Calculated properties

Q: What does rev-vdW-DF2 give for BH2 on the (110) surface of tungsten?
A: The shortest adsorbate-to-substrate B–W bond distance is 2.17 Å, the shortest adsorbate-to-substrate H–W bond distance is 2.12 Å and the intramolecular B–H bond length of the adsorbed species is 1.25 Å.